compound  symmetry  case  theory  theoretical bandgap energy [eV]
K2Sn2AsSb  P3m1, No. 156  uniaxial strain ∥ [1-100]: -1%  DFT (PBE)  0.2